compound & space group & functional & remark & result \\
\hline
rhombohedral InGa4PBi4 & R3m, #160 & PET-OMat-S (machine-learned potential) & - & c44 16.89 GPa; isotropic Poisson ratio (VRH) 0.296; isotropic aggregate V_P 3.030 km s⁻¹; S-wave velocity of the polycrystalline material 1.632 km s⁻¹; Debye temperature from elastic constants 170.1 K \\
trigonal Cd3ZnS2Te2 & P3m1, #156 & Stillinger-Weber (force field) & - & c44 26.71 GPa; isotropic Poisson ratio (VRH) 0.281; isotropic aggregate V_P 4.093 km s⁻¹; S-wave velocity of the polycrystalline material 2.258 km s⁻¹; Debye temperature from elastic constants 247.4 K \\
rhombohedral CsBiS2 & R3m, #160 & PET-OMat-S (machine-learned potential) & - & c44 16.60 GPa; isotropic Poisson ratio (VRH) 0.282; isotropic aggregate V_P 3.326 km s⁻¹; S-wave velocity of the polycrystalline material 1.833 km s⁻¹; Debye temperature from elastic constants 193.0 K \\
La2AuAl7 & P4mm & PET-OMAD-S (machine-learned potential) & - & c44 33.91 GPa; isotropic Poisson ratio (VRH) 0.312; isotropic aggregate V_P 4.658 km s⁻¹; S-wave velocity of the polycrystalline material 2.433 km s⁻¹; Debye temperature from elastic constants 296.4 K \\
rhombohedral Sn2Ge3Si3 & R3m, #160 & SevenNet-0 (machine-learned potential) & - & c44 10.83 GPa; isotropic Poisson ratio (VRH) 0.375; hardness (Vickers, empirical estimate) 2.199 GPa; isotropic aggregate V_P 4.034 km s⁻¹; S-wave velocity of the polycrystalline material 1.803 km s⁻¹; Debye temperature from elastic constants 207.1 K \\
cubic LiTaPtCd & F-43m, #216 & DFT (PBEsol) & - & c44 109.5 GPa; isotropic Poisson ratio (VRH) 0.312; isotropic aggregate V_P 4.418 km s⁻¹; S-wave velocity of the polycrystalline material 2.310 km s⁻¹; Debye temperature from elastic constants 308.4 K \\
tetragonal Lu4NbV3Si4 & I-42m, #121 & SevenNet-l3i5 (machine-learned potential) & - & c44 39.71 GPa; isotropic Poisson ratio (VRH) 0.360; isotropic aggregate V_P 4.041 km s⁻¹; S-wave velocity of the polycrystalline material 1.892 km s⁻¹; Debye temperature from elastic constants 238.5 K \\
tetragonal MgZr2Al & P4/mmm, #123 & PET-OMAD-S (machine-learned potential) & - & c44 64.73 GPa; isotropic Poisson ratio (VRH) 0.310; isotropic aggregate V_P 5.173 km s⁻¹; S-wave velocity of the polycrystalline material 2.715 km s⁻¹; Debye temperature from elastic constants 331.8 K \\
HfPtCuIn & F-43m & DFT (PBEsol) & - & c44 81.72 GPa; isotropic Poisson ratio (VRH) 0.388 \\
trigonal Mg2CdZn3Se6 & P3m1, #156 & MACE-MPA-0+D3(BJ) (machine-learned potential) & - & c44 13.76 GPa; isotropic Poisson ratio (VRH) 0.352; isotropic aggregate V_P 4.127 km s⁻¹; S-wave velocity of the polycrystalline material 1.972 km s⁻¹; Debye temperature from elastic constants 226.1 K \\
tetragonal SrZn3Si & I4mm, #107 & hybrid DFT (HSE06) & - & c44 48.55 GPa; isotropic Poisson ratio (VRH) 0.203; isotropic aggregate V_P 4.778 km s⁻¹; S-wave velocity of the polycrystalline material 2.916 km s⁻¹; Debye temperature from elastic constants 354.1 K \\
tetragonal Ti2CoAl8 & P4/mmm, #123 & MACE-MPA-0 (machine-learned potential) & - & c44 85.98 GPa; isotropic Poisson ratio (VRH) 0.244; isotropic aggregate V_P 7.607 km s⁻¹; S-wave velocity of the polycrystalline material 4.427 km s⁻¹; Debye temperature from elastic constants 589.6 K \\
cubic TaNb2Ru & F-43m, #216 & DFT (PBEsol) & - & c44 79.97 GPa; direction-averaged Drude plasma frequency 5.863 eV; orientation-averaged ρλ product 9.498 10⁻¹⁶ Ω m²; isotropic Poisson ratio (VRH) 0.316; isotropic aggregate V_P 5.491 km s⁻¹; S-wave velocity of the polycrystalline material 2.850 km s⁻¹ \\
rhombohedral BaWF6 & R-3m, #166 & DFT (PBEsol) & doubtful: it relaxed to a cell whose proportions differ from the given one's by over 8% & c44 12.84 GPa; isotropic Poisson ratio (VRH) 0.362; isotropic aggregate V_P 3.584 km s⁻¹; S-wave velocity of the polycrystalline material 1.666 km s⁻¹; Debye temperature from elastic constants 227.6 K \\
rhombohedral TiW4 & R-3m, #166 & PET-OMat-S (machine-learned potential) & - & c44 92.81 GPa; isotropic Poisson ratio (VRH) 0.343; isotropic aggregate V_P 4.777 km s⁻¹; S-wave velocity of the polycrystalline material 2.334 km s⁻¹; Debye temperature from elastic constants 309.2 K \\
rhombohedral Sb6WO12 & R-3, #148 & MACE-MPA-0 (machine-learned potential) & - & c44 13.85 GPa; highest Γ-point phonon frequency of the simulation cell 807.6 1/cm; isotropic Poisson ratio (VRH) 0.233; isotropic aggregate V_P 2.514 km s⁻¹; S-wave velocity of the polycrystalline material 1.484 km s⁻¹; Debye temperature from elastic constants 188.3 K \\
rhombohedral MgCdZn2O4 & R3m, #160 & MACE-MPA-0 (machine-learned potential) & - & c44 25.00 GPa; isotropic Poisson ratio (VRH) 0.370; isotropic aggregate V_P 5.412 km s⁻¹; S-wave velocity of the polycrystalline material 2.457 km s⁻¹; Debye temperature from elastic constants 347.3 K \\
hexagonal Mg4Pt2SnGe & P-6m2, #187 & PET-MAD-S 1.6 (machine-learned potential) & - & c44 38.12 GPa; isotropic Poisson ratio (VRH) 0.296; isotropic aggregate V_P 4.399 km s⁻¹; S-wave velocity of the polycrystalline material 2.368 km s⁻¹; Debye temperature from elastic constants 296.4 K \\
rhombohedral CdPtH6 & R-3, #148 & SevenNet-l3i5 (machine-learned potential) & - & c44 2.69 GPa; isotropic Poisson ratio (VRH) 0.411; isotropic aggregate V_P 1.944 km s⁻¹; S-wave velocity of the polycrystalline material 0.754 km s⁻¹; Debye temperature from elastic constants 116.7 K \\
tetragonal TaZnAl2 & I-4m2, #119 & PET-OMat-S (machine-learned potential) & - & c44 92.53 GPa; isotropic Poisson ratio (VRH) 0.225; isotropic aggregate V_P 5.391 km s⁻¹; S-wave velocity of the polycrystalline material 3.210 km s⁻¹; Debye temperature from elastic constants 421.3 K \\
WMo3C4 & P-6m2 & PET-OMAD-S (machine-learned potential) & - & c44 224.8 GPa; isotropic Poisson ratio (VRH) 0.228; isotropic aggregate V_P 7.714 km s⁻¹; S-wave velocity of the polycrystalline material 4.579 km s⁻¹; Debye temperature from elastic constants 696.0 K \\
CaAl2Se4 & I-4 & PET-OMat-S (machine-learned potential) & - & c44 15.57 GPa; isotropic Poisson ratio (VRH) 0.319; isotropic aggregate V_P 3.055 km s⁻¹; S-wave velocity of the polycrystalline material 1.576 km s⁻¹; Debye temperature from elastic constants 173.2 K \\
tetragonal Ba2Al4Si3Ge & P-4m2, #115 & PET-MAD-S 1.6 (machine-learned potential) & - & c44 43.70 GPa; isotropic Poisson ratio (VRH) 0.299; isotropic aggregate V_P 4.948 km s⁻¹; S-wave velocity of the polycrystalline material 2.650 km s⁻¹; Debye temperature from elastic constants 315.0 K \\
In2B3P4As & R3m & PET-MAD-S 1.6 (machine-learned potential) & - & c44 33.72 GPa; isotropic Poisson ratio (VRH) 0.287; hardness (Vickers, empirical estimate) 7.057 GPa; isotropic aggregate V_P 5.897 km s⁻¹; S-wave velocity of the polycrystalline material 3.223 km s⁻¹; Debye temperature from elastic constants 416.1 K \\